Crystal; Symmetry; System; Theory; Remark; Mean free path l_e of conduction electrons at room temperature [nm]
TaWN2; No. 187; -; PBEsol; -; 3.410
L12 scandium trialuminide; No. 221; -; PBEsol; -; 22.21
YAl2Si2; No. 164; -; PBEsol; doubtful; 12.29
molybdenum; -; -; PBEsol; -; 12.70
rocksalt yttrium monosulfide; -; ε_biax = +1.6% in the (001) plane; PBEsol; -; 4.319
platinum; -; -; PBEsol; -; 5.826
ε-TiH2; I4/mmm; at 7.5 GPa; PBEsol; -; 9.341
hexagonal niobium diboride; -; -; PBEsol; -; 7.656
CsCl-type PdCa; No. 221; -; r2SCAN; -; 25.24
B2 MgLa; No. 221; -; PBEsol; -; 3.764
α-calcium; -; -; PBEsol; -; 16.06
rock-salt LaTe; Fm-3m; at 1.5 GPa; r2SCAN; -; 5.299